Calculated properties

| formula | symmetry | case | method | remark | result |
|---|---|---|---|---|---|
| (YxLu1−x)2O3 (x = 0.25) | #206 | disordered solid solution | DFT-r2SCAN | - | energy of mixing 2.3 meV per atom; solid-solution interaction parameter W 0.030 eV per shared site; ρ_calc 8.33 g/cc; deviation from Vegard's law, (V − V_Vegard)/V_Vegard 0.0 % |
| NixCu1−xO (x = 0.938) | #225 | disordered solid solution | r2SCAN+U | - | energy of mixing 5.6 meV per atom; solid-solution interaction parameter W 0.192 eV per shared site; ρ_calc 6.79 g/cc; deviation from Vegard's law, (V − V_Vegard)/V_Vegard 0.1 % |
| (BaxSr1−x)2SiO4 (x = 0.25) | #62 | disordered solid solution | DFT-r2SCAN | The cell didn't keep the structure that is given, since the atoms of one kind of site moved 0.33 Å together, so its values are those of a distorted form | energy of mixing 6.5 meV per atom; solid-solution interaction parameter W 0.122 eV per shared site; ρ_calc 4.77 g/cc; deviation from Vegard's law, (V − V_Vegard)/V_Vegard 0.9 % |
| GdTaxNb1−xO4 (x = 0.5) | #15 | disordered solid solution | DFT-r2SCAN | - | energy of mixing 0.4 meV per atom; solid-solution interaction parameter W 0.009 eV per shared site; total spin moment per atom 0.00 μ_B/atom; ρ_calc 7.83 g/cc; deviation from Vegard's law, (V − V_Vegard)/V_Vegard -0.1 % |
| AgIn(Te1−xSx)2 (x = 0.75) | #122 | disordered solid solution | r2SCAN+rVV10 | - | energy of mixing 17.2 meV per atom; solid-solution interaction parameter W 0.184 eV per shared site; ρ_calc 5.30 g/cc; deviation from Vegard's law, (V − V_Vegard)/V_Vegard -0.6 % |
| Ir1−xCox (x = 0.254) | #225 | disordered solid solution | DFT-r2SCAN | - | energy of mixing 38.2 meV per atom; solid-solution interaction parameter W 0.201 eV per shared site; total spin moment per atom 0.56 μ_B/atom; ρ_calc 19.46 g/cc; deviation from Vegard's law, (V − V_Vegard)/V_Vegard 1.7 % |
| CdxMg1−xSe (x = 0.114) | #186 | disordered solid solution | r2SCAN+rVV10 | - | energy of mixing 1.0 meV per atom; solid-solution interaction parameter W 0.019 eV per shared site; ρ_calc 3.58 g/cc; deviation from Vegard's law, (V − V_Vegard)/V_Vegard 0.0 % |
| Gd0.875Ca0.125TiO3 | Pnma | random alloy | r2SCAN+U | - | energy of mixing 1.2 meV per atom; solid-solution interaction parameter W 0.055 eV per shared site; total spin moment per atom 1.05 μ_B/atom; ρ_calc 6.72 g/cc; deviation from Vegard's law, (V − V_Vegard)/V_Vegard 0.1 % |